Calculated properties

According to transition-state theory on HSE06-D3(BJ)//r2SCAN+rVV10, the reaction [C6H6N]* + GaCl3 → Cl* + [C6H6N]GaCl2 at a full inhibitor layer of aniline (bound by aniline + OH* → C6H6N* + H2O; 4.2 per nm²) on a-HfO₂ with a surface OH coverage of 6.7 per nm² (1.19 nm² cell, gas at 10 Pa) (remark: not checked against measurements; from a constrained structure, not a true saddle; one patch of a glass that a learned potential made; the top may be a constrained point on the way into the layer; with estimated vibrations) has an activation energy for reaction out of the adsorbed state from the Arrhenius equation at 250 °C of 1.03 eV, a log10 of the first-order rate constant for reaction of the adsorbed species, in s⁻¹, at 250 °C of 3.2 and a log10 of the reactive sticking coefficient at 250 °C of -4.6.
At the transition-state theory on r2SCAN+rVV10 level, the reaction Ru(acac)3 → Ru(acac)2* + acac* (Ru(acac)3 = tris(acetylacetonato)ruthenium) at a full inhibitor layer of butanethiol (bound by BuSH → C4H9S* + ½ H2; 5.7 per nm²) on pristine Ru(0001) (1.57 nm² cell, gas at 10 Pa) (remark: not checked against measurements; a surface atom is drawn up, over an unknown barrier; from a constrained structure, not a true saddle; the final products' energy is unknown; with estimated vibrations) shows a log10 of the site-normalized net reaction rate in s⁻¹ at 150 °C, with competing channels neglected of -80.9, a log10 of the site-normalized net reaction rate in s⁻¹ at 250 °C, with competing channels neglected of -66.8 and a log10 of the site-normalized net reaction rate in s⁻¹ at 350 °C, with competing channels neglected of -57.2.
According to transition-state theory on HSE06-D3(BJ)//r2SCAN+rVV10, the reaction [C4H10O3P]* + Mo(PhEt)2 → [C4H10O3P]Mo(PhEt)* + PhEt (Mo(PhEt)2 = bis(ethylbenzene)molybdenum) at a full inhibitor layer of butylphosphonic acid (bound by BuPO3H2 + OH* → PC4H10O3* + H2O; 3.4 per nm²), less one molecule per cell, on a-SiO₂ with a surface OH coverage of 4.1 per nm² (1.45 nm² cell, gas at 10 Pa) (remark: not checked against measurements; no saddle was found; one patch of a glass that a learned potential made; the products lie above the transition state; the slab has a lower form; with estimated vibrations) has a log10 of the reactive sticking coefficient at 250 °C of -24.1.
At the optB88-vdW//r2SCAN+rVV10 level, tetrakis(tert-butoxo)hafnium adsorbed on O-covered TiN(111) (1 ML O in the sites the next N layer would occupy), 1/3 of the O carrying H (1.62 nm² cell) (remark: not checked against measurements; a lower, reacted state exists) shows a molecular E_ads, negative for exothermic adsorption of -1.79 eV.
According to r2SCAN+rVV10, the reaction AlH3(NMe3) → AlH3* + NMe3* (AlH3(NMe3) = trihydrido(trimethylamine)aluminium) at a full inhibitor layer of butanethiol (bound by BuSH → C4H9S* + ½ H2; 6.1 per nm²), less one molecule per cell, on pristine Cu(111) (1.48 nm² cell) has a qB(reacting Al, TS) from Bader charge analysis of 2.26 e and a qB(reacting N, TS) from Bader charge analysis of -1.07 e.
According to transition-state theory on optB88-vdW//r2SCAN+rVV10, the reaction MoO2Cl2 → MoO2Cl* + Cl* on W(110)-(2×1)-O (0.5 ML, threefold hollow sites) (1.13 nm² cell, gas at 10 Pa) (remark: r2SCAN+rVV10 missed its lab check on sticking probabilities; a bond of the adsorbed molecule is much longer than in the gas; a lower path may exist; a structure isn't fully relaxed; other bonds change too; the product can fall back, so it assumes a further step that takes 1 s) has a log10 of the site-normalized net reaction rate in s⁻¹ at 150 °C, with competing channels neglected of 4.0, a log10 of the site-normalized net reaction rate in s⁻¹ at 250 °C, with competing channels neglected of 3.6, a log10 of the site-normalized net reaction rate in s⁻¹ at 350 °C, with competing channels neglected of 3.1 and a log10 of the site-normalized net reaction rate in s⁻¹ at 450 °C, with competing channels neglected of 1.8.